Computed values

According to DFT (LDA), the non-polar Pbcn phase of HfO2 with 3.12% of the cations replaced by Sc and 3.12% by Nb (zero pressure, one Hf30ScNbO64 SQS) (remark: not checked against measurements) has a shortest edge of the pseudocubic cell of 4.874 Å, a middle edge of the pseudocubic cell of 5.143 Å and a longest edge of the pseudocubic cell of 5.644 Å.
At the DFT (PBEsol) level, La,Al-codoped t-Hf0.5Zr0.5O2 (P42/nmc) with 6.25% La and 6.25% Al on the cation sublattice and 3.12% of O sites vacant for charge compensation (zero pressure, one Hf14Zr14La2Al2O62 SQS) (remark: not checked against measurements; the tetragonal cell is distorted, and is tetragonal only on average) shows a shortest edge of the pseudocubic cell of 5.103 Å, a middle edge of the pseudocubic cell of 5.113 Å and a longest edge of the pseudocubic cell of 5.144 Å.
According to DFT (LDA), antipolar Pbca-HfO2 with 6.25% of the host cations replaced by aluminum and 1.56% of the oxygen sites left vacant to compensate (εxx = εyy = -1% referred to the polar phase's (111) plane, this phase's own lowest-energy orientation, one SQS realization, Hf30Al2O63) (remark: not checked against measurements) has a shortest edge of the pseudocubic cell of 4.919 Å, a middle edge of the pseudocubic cell of 4.961 Å and a longest edge of the pseudocubic cell of 5.130 Å.
According to DFT (LDA), tetragonal (P42/nmc) HfO2 with uncompensated vacancies on 1.56% of the O sites (clamped to the polar phase's (001) plane at 0% biaxial strain, in its own lowest orientation, Hf32O63 cell) (remark: not checked against measurements) has a shortest edge of the pseudocubic cell of 4.976 Å, a middle edge of the pseudocubic cell of 4.994 Å and a longest edge of the pseudocubic cell of 5.181 Å.
According to DFT (LDA), Y-Nb co-doped m-ZrO2 (P21/c), 6.25 cat% Y and 6.25 cat% Nb (εxx = εyy = -2% referred to the polar phase's (001) plane, this phase's own lowest-energy orientation, one SQS realization, Zr28Y2Nb2O64) (remark: not checked against measurements) has a shortest edge of the pseudocubic cell of 4.923 Å, a middle edge of the pseudocubic cell of 5.112 Å and a longest edge of the pseudocubic cell of 5.322 Å.
According to DFT (PBEsol), Al,Si-codoped t-ZrO2 (P42/nmc) with 12.5% Al and 6.25% Si on the cation sublattice and 3.12% of O sites vacant for charge compensation (zero pressure, one Zr26Al4Si2O62 SQS) (remark: not checked against measurements) has a shortest edge of the pseudocubic cell of 5.000 Å, a middle edge of the pseudocubic cell of 5.015 Å and a longest edge of the pseudocubic cell of 5.159 Å.
According to DFT (r2SCAN), antipolar orthorhombic (Pbca) ZrO2 co-doped with 3.12 cat.% La and 3.12 cat.% Ta (zero pressure, one Zr30LaTaO64 SQS) (remark: not checked against measurements) has a shortest edge of the pseudocubic cell of 5.062 Å, a middle edge of the pseudocubic cell of 5.113 Å and a longest edge of the pseudocubic cell of 5.278 Å.
According to DFT (r2SCAN), monoclinic (P21/c) Hf0.5Zr0.5O2 with Al on 6.25% and Ce on 3.12% of cation sites and compensating vacancies on 1.56% of O sites (zero pressure, one Zr15Hf14Al2CeO63 SQS) (remark: not checked against measurements) has a shortest edge of the pseudocubic cell of 5.135 Å, a middle edge of the pseudocubic cell of 5.180 Å and a longest edge of the pseudocubic cell of 5.299 Å.
According to DFT (LDA), antipolar Pbca-ZrO2 with 9.38% of the host cations replaced by zinc and 4.69% of the oxygen sites left vacant to compensate (zero pressure, one Zr29Zn3O61 SQS) (remark: not checked against measurements) has a shortest edge of the pseudocubic cell of 5.000 Å, a middle edge of the pseudocubic cell of 5.051 Å and a longest edge of the pseudocubic cell of 5.154 Å.
According to hybrid DFT (HSE06), Sn-doped monoclinic ZrO2 (P21/c) with 6.25% of cation sites doped and uncompensated O vacancies on 1.56% of O sites (zero pressure, one Zr30Sn2O63 SQS) (remark: not checked against measurements) has a shortest edge of the pseudocubic cell of 5.140 Å, a middle edge of the pseudocubic cell of 5.197 Å and a longest edge of the pseudocubic cell of 5.333 Å.
At the r²SCAN+rVV10 level, antipolar orthorhombic (Pbca) ZrO2 doped with 18.8 cat.% Ti (zero pressure, one Zr26Ti6O64 SQS) (remark: not checked against measurements) shows a shortest edge of the pseudocubic cell of 4.967 Å, a middle edge of the pseudocubic cell of 5.034 Å and a longest edge of the pseudocubic cell of 5.205 Å.
According to DFT (r2SCAN), tetragonal (P42/nmc) HfO2:In with In at a cation-site fraction of 6.25% and compensating V_O at an O-site fraction of 1.56% (εxx = εyy = -2% referred to the polar phase's (001) plane, this phase's own lowest-energy orientation, one SQS realization, Hf30In2O63) (remark: not checked against measurements; the tetragonal cell is distorted, and is tetragonal only on average) has a shortest edge of the pseudocubic cell of 4.939 Å, a middle edge of the pseudocubic cell of 5.143 Å and a longest edge of the pseudocubic cell of 5.147 Å.
At the DFT (r2SCAN) level, polar orthorhombic (Pca21) ZrO2 with Y on 6.25% of the cation sites and compensating vacancies on 1.56% of the O sites (clamped to the polar phase's (001) plane at -2% biaxial strain, in its own lowest orientation, one quasi-random Zr30Y2O63 cell) (remark: not checked against measurements) shows a shortest edge of the pseudocubic cell of 4.986 Å, a middle edge of the pseudocubic cell of 5.190 Å and a longest edge of the pseudocubic cell of 5.319 Å.
According to DFT (PBEsol), antipolar o-ZrO2 (Pbca) (fully relaxed cell) has a shortest edge of the pseudocubic cell of 5.022 Å, a middle edge of the pseudocubic cell of 5.071 Å and a longest edge of the pseudocubic cell of 5.248 Å.
At the hybrid DFT (HSE06) level, tetragonal (P42/nmc) HfO2:Sc with Sc at a cation-site fraction of 12.5% and compensating V_O at an O-site fraction of 3.12% (zero pressure, one Hf28Sc4O62 SQS) (remark: not checked against measurements; the tetragonal cell is distorted, and is tetragonal only on average) shows a shortest edge of the pseudocubic cell of 5.074 Å, a middle edge of the pseudocubic cell of 5.074 Å and a longest edge of the pseudocubic cell of 5.143 Å.
According to DFT (r2SCAN), antipolar o-HfO2 (Pbca) (film constrained in plane to the (111) net of the polar phase, biaxially strained by +3%, in its own energetically favored orientation) (remark: not checked against measurements) has a shortest edge of the pseudocubic cell of 5.084 Å, a middle edge of the pseudocubic cell of 5.119 Å and a longest edge of the pseudocubic cell of 5.298 Å.
According to r²SCAN+rVV10, polar o-ZrO2 with 6.25% of the cations replaced by Al and 1.56% of the O sites left vacant as compensation (εxx = εyy = -1% referred to the polar phase's (001) plane, this phase's own lowest-energy orientation, one SQS realization, Zr30Al2O63) (remark: not checked against measurements) has a shortest edge of the pseudocubic cell of 4.993 Å, a middle edge of the pseudocubic cell of 5.100 Å and a longest edge of the pseudocubic cell of 5.204 Å.
According to DFT (r2SCAN), antipolar orthorhombic (Pbca) HfO2 co-doped with 3.12 cat.% Y and 3.12 cat.% Nb (zero pressure, one Hf30YNbO64 SQS) (remark: not checked against measurements) has a shortest edge of the pseudocubic cell of 5.012 Å, a middle edge of the pseudocubic cell of 5.069 Å and a longest edge of the pseudocubic cell of 5.233 Å.
According to DFT (r2SCAN), antipolar Pbca-Hf0.5Zr0.5O2 with 6.25% of the host cations replaced by yttrium and 1.56% of the oxygen sites left vacant to compensate (εxx = εyy = +3% referred to the polar phase's (001) plane, this phase's own lowest-energy orientation, one SQS realization, Hf15Zr15Y2O63) (remark: not checked against measurements) has a shortest edge of the pseudocubic cell of 4.928 Å, a middle edge of the pseudocubic cell of 5.219 Å and a longest edge of the pseudocubic cell of 5.436 Å.
At the DFT (PBEsol) level, scandium-doped Hf0.5Zr0.5O2, monoclinic P21/c polymorph, 6.25% cation-site substitution, 1.56% of O sites vacant as compensation (εxx = εyy = 0% referred to the polar phase's (111) plane, this phase's own lowest-energy orientation, one SQS realization, Hf15Zr15Sc2O63) (remark: not checked against measurements; the monoclinic phase is strongly distorted) shows a shortest edge of the pseudocubic cell of 5.067 Å, a middle edge of the pseudocubic cell of 5.171 Å and a longest edge of the pseudocubic cell of 5.374 Å.
According to DFT (LDA), polar o-HfO2 with 3.12% of the cations replaced by Ba and 1.56% of the O sites left vacant as compensation (εxx = εyy = -2% referred to the polar phase's (111) plane, this phase's own lowest-energy orientation, one SQS realization, Hf31BaO63) (remark: not checked against measurements) has a shortest edge of the pseudocubic cell of 4.942 Å, a middle edge of the pseudocubic cell of 4.983 Å and a longest edge of the pseudocubic cell of 5.158 Å.
According to DFT (PBEsol), antipolar orthorhombic (Pbca) Hf0.5Zr0.5O2 doped with 6.25 cat.% Ti (εxx = εyy = -3% referred to the polar phase's (001) plane, this phase's own lowest-energy orientation, one SQS realization, Hf15Zr15Ti2O64) (remark: not checked against measurements) has a shortest edge of the pseudocubic cell of 4.864 Å, a middle edge of the pseudocubic cell of 5.077 Å and a longest edge of the pseudocubic cell of 5.257 Å.
According to r²SCAN+rVV10, silicon-doped Hf0.5Zr0.5O2 in the polar Pca2_1 phase, Si on 6.25% of cation sites (εxx = εyy = 0% referred to the polar phase's (001) plane, this phase's own lowest-energy orientation, one SQS realization, Hf15Zr15Si2O64) (remark: not checked against measurements) has a shortest edge of the pseudocubic cell of 5.023 Å, a middle edge of the pseudocubic cell of 5.030 Å and a longest edge of the pseudocubic cell of 5.294 Å.
According to DFT (r2SCAN), antipolar orthorhombic (Pbca) Hf0.5Zr0.5O2 with Sc on 6.25% of the cation sites and Ta on 6.25% of the cation sites (stress-free, one quasi-random Hf14Zr14Sc2Ta2O64 cell) (remark: not checked against measurements) has a shortest edge of the pseudocubic cell of 5.011 Å, a middle edge of the pseudocubic cell of 5.069 Å and a longest edge of the pseudocubic cell of 5.236 Å.
According to DFT (PBEsol), tetragonal (P42/nmc) ZrO2 with Gd on 12.5% of the cation sites and F on 6.25% of the anion sites (stress-free, one quasi-random Zr28Gd4O60F4 cell) (remark: not checked against measurements; the tetragonal cell is distorted, and is tetragonal only on average) has a shortest edge of the pseudocubic cell of 5.127 Å, a middle edge of the pseudocubic cell of 5.128 Å and a longest edge of the pseudocubic cell of 5.212 Å.
At the DFT (PBEsol) level, P42/nmc-phase Hf0.5Zr0.5O2 (tetragonal) (εxx = εyy = +1% referred to the polar phase's (001) plane, this phase's own lowest-energy orientation, one SQS realization, Hf16Zr16O64) (remark: not checked against measurements) shows a shortest edge of the pseudocubic cell of 5.032 Å, a middle edge of the pseudocubic cell of 5.085 Å and a longest edge of the pseudocubic cell of 5.295 Å.
At the DFT (PBEsol) level, monoclinic (P21/c) HfO2 with Y on 6.25% of the cation sites and compensating vacancies on 1.56% of the O sites, with the dopants filling adjacent cation planes in turn, normal to the polar phase's c axis (stress-free, Hf30Y2O63 cell) (remark: not checked against measurements) shows a shortest edge of the pseudocubic cell of 5.126 Å, a middle edge of the pseudocubic cell of 5.187 Å and a longest edge of the pseudocubic cell of 5.292 Å.
According to DFT (LDA), erbium-doped HfO2, monoclinic P21/c polymorph, 6.25% cation-site substitution, 1.56% of O sites vacant as compensation (εxx = εyy = +2% referred to the polar phase's (111) plane, this phase's own lowest-energy orientation, one SQS realization, Hf30Er2O63) (remark: not checked against measurements) has a shortest edge of the pseudocubic cell of 4.913 Å, a middle edge of the pseudocubic cell of 5.065 Å and a longest edge of the pseudocubic cell of 5.267 Å.
According to DFT (r2SCAN), tetragonal (P42/nmc) Hf0.75Zr0.25O2 with Sr on 3.12% of the cation sites and compensating vacancies on 1.56% of the O sites (stress-free, one quasi-random Hf23Zr8SrO63 cell) (remark: not checked against measurements; the tetragonal cell is distorted, and is tetragonal only on average) has a shortest edge of the pseudocubic cell of 5.110 Å, a middle edge of the pseudocubic cell of 5.116 Å and a longest edge of the pseudocubic cell of 5.147 Å.
At the DFT (r2SCAN) level, tetragonal (P42/nmc) Hf0.5Zr0.5O2 with Al on 12.5% of the cation sites and compensating vacancies on 3.12% of the O sites (stress-free, one quasi-random Hf14Zr14Al4O62 cell) (remark: not checked against measurements; the tetragonal cell is distorted, and is tetragonal only on average) shows a shortest edge of the pseudocubic cell of 5.042 Å, a middle edge of the pseudocubic cell of 5.070 Å and a longest edge of the pseudocubic cell of 5.156 Å.
According to DFT (LDA), Lu-Nb co-doped m-Hf0.5Zr0.5O2 (P21/c), 12.5 cat% Lu and 12.5 cat% Nb (zero pressure, one Hf12Zr12Lu4Nb4O64 SQS) (remark: not checked against measurements) has a shortest edge of the pseudocubic cell of 5.065 Å, a middle edge of the pseudocubic cell of 5.167 Å and a longest edge of the pseudocubic cell of 5.221 Å.
According to DFT (LDA), La-Nb co-doped m-HfO2 (P21/c), 6.25 cat% La and 6.25 cat% Nb (εxx = εyy = 0% referred to the polar phase's (001) plane, this phase's own lowest-energy orientation, one SQS realization, Hf28La2Nb2O64) (remark: not checked against measurements) has a shortest edge of the pseudocubic cell of 5.017 Å, a middle edge of the pseudocubic cell of 5.203 Å and a longest edge of the pseudocubic cell of 5.226 Å.